{"compound": "LiPt3B", "space_group": "P-62m", "system": "r2SCAN structure", "method": "r²SCAN + spin-orbit coupling", "ρ₀λ product along a (constant mean free path approximation) [×10⁻¹⁶ Ω m²]": 30.9, "(ρ₀λ)_c, constant mean free path [×10⁻¹⁶ Ω m²]": 6.55, "product of bulk resistivity and electron mean free path ρ_0λ (constant λ, conductivity averaged over directions) [×10⁻¹⁶ Ω m²]": 13.8}
{"compound": "In4PbBi3", "space_group": "I4/mcm", "system": "r2SCAN structure", "method": "r²SCAN + spin-orbit coupling", "remark": "without dispersion, so weakly bound layers or chains may lie too far apart", "ρ₀λ product along a (constant mean free path approximation) [×10⁻¹⁶ Ω m²]": 29.8, "(ρ₀λ)_c, constant mean free path [×10⁻¹⁶ Ω m²]": 61.8, "product of bulk resistivity and electron mean free path ρ_0λ (constant λ, conductivity averaged over directions) [×10⁻¹⁶ Ω m²]": 36.0}
{"compound": "MnP-type PdSi", "space_group": "Pnma", "system": "r2SCAN structure, axes b < a < c", "method": "r²SCAN + spin-orbit coupling", "ρ₀λ product along a (constant mean free path approximation) [×10⁻¹⁶ Ω m²]": 10.9, "(ρ₀λ)_b, constant mean free path [×10⁻¹⁶ Ω m²]": 15.5, "(ρ₀λ)_c, constant mean free path [×10⁻¹⁶ Ω m²]": 16.5, "product of bulk resistivity and electron mean free path ρ_0λ (constant λ, conductivity averaged over directions) [×10⁻¹⁶ Ω m²]": 13.8}
{"compound": "V₂Al₅Ge₅", "space_group": "Cmcm", "system": "r2SCAN-optimized geometry with lattice parameters a < c < b", "method": "hybrid DFT (HSE06)", "ρ₀λ product along a (constant mean free path approximation) [×10⁻¹⁶ Ω m²]": 50.5, "(ρ₀λ)_b, constant mean free path [×10⁻¹⁶ Ω m²]": 28.0, "(ρ₀λ)_c, constant mean free path [×10⁻¹⁶ Ω m²]": 26.7, "product of bulk resistivity and electron mean free path ρ_0λ (constant λ, conductivity averaged over directions) [×10⁻¹⁶ Ω m²]": 32.3}
{"compound": "La2Rh2Cd", "space_group": "P4/mbm", "system": "r2SCAN structure", "method": "DFT-PBEsol", "ρ₀λ product along a (constant mean free path approximation) [×10⁻¹⁶ Ω m²]": 28.4, "(ρ₀λ)_c, constant mean free path [×10⁻¹⁶ Ω m²]": 17.8, "product of bulk resistivity and electron mean free path ρ_0λ (constant λ, conductivity averaged over directions) [×10⁻¹⁶ Ω m²]": 23.7}
{"compound": "bcc barium", "system": "DFT-r2SCAN optimised crystal structure", "method": "hybrid DFT (HSE06)", "remark": "the structure isn't fully relaxed", "resistivity–mean free path product, constant-λ approximation [×10⁻¹⁶ Ω m²]": 27.3}
{"compound": "Pd₃Bi₂S₂", "space_group": "I2₁3", "system": "DFT-r2SCAN optimised crystal structure", "method": "LAK", "resistivity–mean free path product, constant-λ approximation [×10⁻¹⁶ Ω m²]": 29.5}
{"compound": "ZrNi₂Si₂", "space_group": "I4/mmm", "method": "DFT (r2SCAN)", "remark": "not checked against measurements", "ρ₀λ product along a (constant mean free path approximation) [×10⁻¹⁶ Ω m²]": 11.7, "(ρ₀λ)_c, constant mean free path [×10⁻¹⁶ Ω m²]": 7.21, "orientation-averaged ρ₀λ figure of merit in the constant-mean-free-path approximation [×10⁻¹⁶ Ω m²]": 9.69}
{"compound": "HfIr₃", "space_group": "Pm-3m", "method": "RPBE", "remark": "not checked against measurements", "resistivity–mean free path product, constant-λ approximation [×10⁻¹⁶ Ω m²]": 8.24}
{"compound": "ε1-copper germanide", "system": "in the setting with a < b", "method": "r²SCAN + spin-orbit coupling", "remark": "not checked against measurements", "ρ₀λ product along a (constant mean free path approximation) [×10⁻¹⁶ Ω m²]": 8.61, "(ρ₀λ)_b, constant mean free path [×10⁻¹⁶ Ω m²]": 9.28, "(ρ₀λ)_c, constant mean free path [×10⁻¹⁶ Ω m²]": 11.1, "orientation-averaged ρ₀λ figure of merit in the constant-mean-free-path approximation [×10⁻¹⁶ Ω m²]": 9.56}
{"compound": "AuCu3-type YTl₃", "space_group": "Pm-3m", "system": "DFT-r2SCAN optimised crystal structure", "method": "LAK", "resistivity–mean free path product, constant-λ approximation [×10⁻¹⁶ Ω m²]": 11.8}
{"compound": "LiCu₂Ge", "space_group": "Fm-3m", "system": "DFT-r2SCAN optimised crystal structure", "method": "DFT-PBEsol", "resistivity–mean free path product, constant-λ approximation [×10⁻¹⁶ Ω m²]": 9.32}
{"compound": "SrOs₂P₂", "space_group": "I4/mmm", "system": "DFT-r2SCAN optimised crystal structure", "method": "r²SCAN + spin-orbit coupling", "ρ₀λ product along a (constant mean free path approximation) [×10⁻¹⁶ Ω m²]": 16.6, "(ρ₀λ)_c, constant mean free path [×10⁻¹⁶ Ω m²]": 29.0, "product of bulk resistivity and electron mean free path ρ_0λ (constant λ, conductivity averaged over directions) [×10⁻¹⁶ Ω m²]": 19.4}
{"compound": "PtCu₃", "space_group": "Pm-3m", "method": "RPBE", "remark": "not checked against measurements", "resistivity–mean free path product, constant-λ approximation [×10⁻¹⁶ Ω m²]": 9.19}
{"compound": "LiRuGa₂", "space_group": "Fm-3m", "system": "DFT-r2SCAN optimised crystal structure", "method": "LAK", "resistivity–mean free path product, constant-λ approximation [×10⁻¹⁶ Ω m²]": 8.79}
{"compound": "Nb3Se4", "space_group": "P63/m", "system": "r2SCAN structure", "method": "DFT (r2SCAN)", "ρ₀λ product along a (constant mean free path approximation) [×10⁻¹⁶ Ω m²]": 299, "(ρ₀λ)_c, constant mean free path [×10⁻¹⁶ Ω m²]": 17.5, "product of bulk resistivity and electron mean free path ρ_0λ (constant λ, conductivity averaged over directions) [×10⁻¹⁶ Ω m²]": 47.0}
{"compound": "α-PdBi₂", "system": "relaxed using the r2SCAN functional, b the shortest axis and a the longest", "method": "LAK", "product of bulk resistivity and electron mean free path ρ_0λ (constant λ, conductivity averaged over directions) [×10⁻¹⁶ Ω m²]": 17.5}
{"compound": "TaCr2", "space_group": "Fd-3m", "system": "r2SCAN structure", "method": "DFT-PBEsol", "resistivity–mean free path product, constant-λ approximation [×10⁻¹⁶ Ω m²]": 10.1}
{"compound": "Ti2AlN", "space_group": "P63/mmc", "system": "r2SCAN structure", "method": "DFT (r2SCAN)", "ρ₀λ product along a (constant mean free path approximation) [×10⁻¹⁶ Ω m²]": 13.5, "(ρ₀λ)_c, constant mean free path [×10⁻¹⁶ Ω m²]": 14.3, "product of bulk resistivity and electron mean free path ρ_0λ (constant λ, conductivity averaged over directions) [×10⁻¹⁶ Ω m²]": 13.8}
{"compound": "Ti₃AuH₃", "space_group": "Pm-3n", "system": "DFT-r2SCAN optimised crystal structure", "method": "LAK", "resistivity–mean free path product, constant-λ approximation [×10⁻¹⁶ Ω m²]": 17.7}
{"compound": "Sc₂MgGa₂", "space_group": "P4/mbm", "system": "DFT-r2SCAN optimised crystal structure", "method": "r²SCAN + spin-orbit coupling", "ρ₀λ product along a (constant mean free path approximation) [×10⁻¹⁶ Ω m²]": 22.5, "(ρ₀λ)_c, constant mean free path [×10⁻¹⁶ Ω m²]": 11.1, "product of bulk resistivity and electron mean free path ρ_0λ (constant λ, conductivity averaged over directions) [×10⁻¹⁶ Ω m²]": 16.8}
{"compound": "Na₂Tl", "space_group": "C222₁", "system": "r2SCAN-optimized geometry with lattice parameters a < c < b", "method": "DFT (r2SCAN)", "remark": "its Fermi surface is small, so slight doping could change this greatly", "ρ₀λ product along a (constant mean free path approximation) [×10⁻¹⁶ Ω m²]": 146, "(ρ₀λ)_b, constant mean free path [×10⁻¹⁶ Ω m²]": 192, "(ρ₀λ)_c, constant mean free path [×10⁻¹⁶ Ω m²]": 153, "product of bulk resistivity and electron mean free path ρ_0λ (constant λ, conductivity averaged over directions) [×10⁻¹⁶ Ω m²]": 162}
{"compound": "BaIn₂", "space_group": "Imma", "system": "r2SCAN-relaxed structure, a < b < c", "method": "DFT-PBEsol", "ρ₀λ product along a (constant mean free path approximation) [×10⁻¹⁶ Ω m²]": 36.6, "(ρ₀λ)_b, constant mean free path [×10⁻¹⁶ Ω m²]": 66.6, "(ρ₀λ)_c, constant mean free path [×10⁻¹⁶ Ω m²]": 61.8, "product of bulk resistivity and electron mean free path ρ_0λ (constant λ, conductivity averaged over directions) [×10⁻¹⁶ Ω m²]": 51.2}
{"compound": "ZrCuGeAs", "space_group": "P4/nmm", "system": "r2SCAN structure", "method": "DFT (r2SCAN)", "ρ₀λ product along a (constant mean free path approximation) [×10⁻¹⁶ Ω m²]": 29.1, "(ρ₀λ)_c, constant mean free path [×10⁻¹⁶ Ω m²]": 85.0, "product of bulk resistivity and electron mean free path ρ_0λ (constant λ, conductivity averaged over directions) [×10⁻¹⁶ Ω m²]": 37.2}